[PET-OMat-S (machine-learned potential)] WNbAl6 (space group C2/m): volume = 15.6 Å³ per atom